Computed values

formula & space group & functional & lowest zone-centre optic mode frequency (negative when imaginary) [cm-1] \\
\hline
AsAuTe & P-1, No. 2 & GGA-PBEsol & 47.09 \\
S2Sc6SeTe3 & C2/m, No. 12 & GGA-PBEsol & 80.47 \\
Al4Ge2La3 & C2/m, No. 12 & GGA-PBEsol & 72.63 \\
Co5Fe6Ni & P-3m1, No. 164 & r²SCAN & 105.0 \\
SSe2Sr3 & P-3m1, No. 164 & PET-OMat-S+D3(BJ) (machine-learned potential) & 80.54 \\
Sc3BiS6 & P21/m & GGA-PBEsol & 37.23 \\
CsAuTe2Se & C2/c & GGA-PBEsol & 15.93 \\
NSiZr3 & Cmcm, No. 63 & PET-MAD-S 1.6 (machine-learned potential) & 119.7 \\
Y2CuAl3 & P3m1 & GGA-PBEsol & 90.73 \\
HNaSb2Sr3 & Immm, No. 71 & GGA-PBEsol & 39.39 \\
Pd2In & C2/m & GGA-PBEsol & 92.05 \\
Cu3Ir & P4/nmm, No. 129 & GGA-PBEsol & 66.51 \\
KPtRbTe2 & Imm2, No. 44 & GGA-PBEsol & 44.27 \\
Cl2HLa & R3m, No. 160 & PET-OMAD-S+D3(BJ) (machine-learned potential) & 120.4 \\
LaRhScSi2 & I-4m2, No. 119 & MACE-MPA-0 (machine-learned potential) & 110.3 \\
AuBaO2 & P63/mmc, No. 194 & MACE-MPA-0 (machine-learned potential) & 28.25 \\